{"formula": "TiTaAlC", "sg": "P-6m2", "case": "Mn substituting for Ti, 1 in 8", "xc": "r2SCAN+rVV10", "substitutional energy [eV]": 1.80}
{"formula": "In₆As₅Sb", "sg": "C2, No. 5", "case": "Fe_In (next to 4 As), on 1 of 24 sublattice sites", "xc": "DFT-r2SCAN", "remark": "doubtful: it includes the strain energy of another functional's geometry", "substitutional energy [eV]": 1.55}
{"formula": "RuAl₆", "sg": "Cmcm, No. 63", "case": "Fe_Ru, on 1 of 4 sublattice sites", "xc": "DFT (LDA)", "remark": "doubtful: it includes the strain energy of another functional's geometry", "substitutional energy [eV]": 0.63}
{"formula": "TiCr₂", "sg": "Fd3̄m, No. 227", "case": "Li_Ti, on 1 of 8 sublattice sites", "xc": "DFT-r2SCAN", "substitutional energy [eV]": 3.17}